DFT results

Y3MgC [Pm-3m, cubic] (under uniaxial strain of +2% in the [110] direction) was studied in r²SCAN, where its density equals 4.002 g/cm³, its mean distance to the nearest neighbour equals 2.703 Å, its shortest distance from Y to its first shell of neighbours equals 2.475 Å, its longest distance from Y to its first shell of neighbours equals 2.521 Å and its mean transverse strain equals -0.495 %.

Within r²SCAN, TlInZnSiTe4 [I222] is found to have a density of 6.192 g/cm³, a mean distance to the nearest neighbour of 2.770 Å, a lattice constant a of 6.778 Å, a lattice constant b of 8.512 Å, a lattice constant c of 8.580 Å and a mean distance from Tl to its 10 nearest neighbours of 3.572 Å.